First-principles data

TiAg2 intermetallic (Cmcm); DFT (r2SCAN) (remark: not the ground state); atomic volume 16.8 Å³ per atom